DFT results

| formula | symmetry | functional | highest Mn on-site moment magnitude within atom-centered spheres [μB] |
|---|---|---|---|
| Ra3Mn2O8 | R-3m | HSE06 | 1.55 |
| MnPaSbO6 | P-31c | HSE06 | 4.38 |